compound  symmetry  case  functional  remark  result
Hf0.5Zr0.5O2 with the monoclinic P21/c structure, La acceptors on 12.5% of the cation sublattice, O-site vacancies (3.12%) providing charge compensation  -  epitaxially strained to the (001) plane of the polar phase at -2% biaxial strain, in its own lowest-energy orientation, single Hf14Zr14La4O62 SQS  DFT (PBEsol)  not checked against measurements  mean static permittivity (at fixed strain) 20.2; static permittivity normal to the film (at fixed strain, with its long axis along the film's normal and its twofold axis in the film's plane) 17.9; mean optical permittivity 5.08; lowest principal static permittivity (at fixed strain) 17.8; middle principal static permittivity (at fixed strain) 20.3; highest principal static permittivity (at fixed strain) 22.5
γ-InSe  R3m  interstitial As  r2SCAN+rVV10  -  distance from the As atom to its nearest neighbour, Se (charge +1) 2.47 Å; distance from the As atom to its nearest neighbour, In (charge 0) 2.54 Å; distance from the As atom to its nearest neighbour, In (charge -1) 2.52 Å
3C-SiC (F-43m) with Sb on 6.25% of the C sites (3.0×10²¹ cm⁻³)  -  periodic array of neutral dopants, at the undoped r2SCAN lattice, no spin-orbit coupling  TASK on r2SCAN geometries  not checked against measurements  mean energy of the Sb p level in the valence band (above the valence band edge) -0.63 eV; bottom of the Sb p level in the valence band (above the valence band edge) -1.20 eV; top of the Sb p level in the valence band (above the valence band edge) -0.08 eV; filling of the Sb p level in the valence band 100 %; share on Sb of the Sb p level in the valence band 35 %
gaseous SiH2(Me-amd)  -  name: (N,N'-dimethylacetamidinato)dihydridosilicon  ωB97M-V//ωB97X-D3(BJ)  not checked against measurements  adiabatic electron affinity 1.60 eV
uncovered Mo(110) vs. NH2/NH-terminated amorphous Si3N4 (4.3 and 4.3 per nm² respectively)  -  initial uptake of bis(tert-butylimido)bis(dimethylamido)molybdenum after the inhibitor (dimethylamino)trimethylsilane (100 Pa; a full layer wherever it stays), under 10 Pa of precursor  transition-state theory on r2SCAN+rVV10 (no better than guessing on published processes)  this method missed its lab check on sticking probabilities; first steps on ideal surfaces, not a film's selectivity; one patch of a glass that a learned potential made; the limits are for a further step that takes 1 s or no time; the slab has a lower form; this approach missed its lab check on selectivity; uptake on Mo(110) may be too low  lower limit of log10 of the uptake rate on Mo(110) over that on Si3N4 (250 °C) -8.3; lower limit of log10 of the uptake rate on Mo(110) over that on Si3N4 (350 °C) -9.3; upper limit of log10 of the uptake rate on Mo(110) over that on Si3N4 (250 °C) -5.9; upper limit of log10 of the uptake rate on Mo(110) over that on Si3N4 (350 °C) -5.1
tetragonal HfO2  -  C_O defect  DD-RSH-CAM  -  distance from the C atom to its nearest neighbour, O (charge +6) 1.25 Å; displacement of the C atom from the lattice site (charge +6) 1.98 Å; distance from the C atom to its nearest neighbour, Hf (charge -2) 2.08 Å; displacement of the C atom from the lattice site (charge -2) 0.20 Å
fragmentation of gaseous C3H6 into C2H3 and CH3⁻ upon electron capture  -  parent molecule: propene  CCSD(T)//ωB97X-D3(BJ)  not checked against measurements  thermochemical threshold energy at 0 K 4.22 eV
a-In–Ga–Zn–O with cation ratio In:Ga:Zn = 1:3:2  -  In atom (bonded to 5 O and 1 H; to 6 O without the defect; 2.03 Å from the defect) at an O vacancy holding two H (charge 0; as two H on metals; the missing O was bonded to 1 In, 1 Ga and 2 Zn; nearest metals Zn at 1.7 Å, Ga at 1.9 Å, Zn at 2.3 Å, In at 2.4 Å and Zn at 3.5 Å)  DFT (r2SCAN)  not checked against measurements; a learned potential made the glass; with the core hole its sign may differ  initial-state In 1s binding-energy shift (relative to its element's mean in the defect-free film) 0.13 eV; initial-state In 1s binding-energy shift (relative to the same atom without the defect) -0.01 eV
a-InGaO (In:Ga = 1:2)  -  Ga atom (bonded to 5 O at 1.87 to 2.07 Å), defect-free, melt-quenched sample 1  r2SCAN with semicore states  such values missed their lab check; a learned potential made the glass  quadrupole coupling C_Q of ⁷¹Ga 19.1 MHz
a-InGaZnO4  -  O atom (neighbours Ga at 1.89 Å (which has 5 O), Zn at 1.91 Å (4 O), In at 2.02 Å (5 O)), quenched structure 7, no defects, broadening of 1 eV, energy axis shifted so the ZnO peak matches experiment  r2SCAN with half a core hole  not checked against measurements; a learned potential made the glass  peak cross-section of the O K-edge absorption (1st of 3 peaks) 0.70 Mb; peak cross-section of the O K-edge absorption (2nd of 3 peaks) 0.95 Mb; peak cross-section of the O K-edge absorption (3rd of 3 peaks) 1.03 Mb
the gas-phase dissociation Zr(GeH3)Cl3 → ZrCl3 + GeH3  -  -  ωB97M-V//ωB97X-D3(BJ)  not checked against measurements  bond dissociation energy at 0 K 2.27 eV
zinc-blende ZnSe  -  Cl_Se defect  hybrid DFT (HSE06)  this method missed its lab check  highest stable charge 1 e; lowest stable charge 0.00 e